First-principles data

bare Al(111) surface, surface Al atom (bonded to 9 Al, and to Ru of the adsorbate; 0.1 Å above the adsorbate-free surface's top heavy atom) beside the adsorbed product of the step RuCp2 → Ru(C5H5)* + C5H5*, at a coverage of 0.91/nm²; r2SCAN ΔSCF on r2SCAN+rVV10 geometries (remark: its lab check passed, but had no case like this; the product may have lower forms); E$_{B}$(Al 2p3/2) (E$_{F}$ = 0, calibrated to one experimental line): 72.73 eV; Al 2p3/2 chemical shift referenced to the substrate's own Al 2p3/2 line: 0.08 eV; initial-state term of ΔE$_{B}$(Al 2p3/2) relative to the substrate line: 0.03 eV; final-state contribution to the Al 2p3/2 core-level shift relative to the substrate peak: 0.05 eV
hydroxylated α-Al2O3(1-102), with 4.1 terminal OH and 4.1 bridging OH per nm², surface Al atom (bonded to 5 O, and to C of the adsorbate; 1.4 Å below the adsorbate-free surface's top heavy atom) beside reacted AlMe3 (split into C2H6Al (on Al and O) and CH3 (on Al)), coverage 0.82 per nm²; PBEsol ΔSCF on r2SCAN+rVV10 geometries (remark: its lab check passed, but had no case like this; its calibration, in a metal, may not carry over; other products may be lower); Al 2p3/2 core ionization energy (relative to the vacuum level of the surface with no adsorbate, calibrated using one experimental peak): 78.43 eV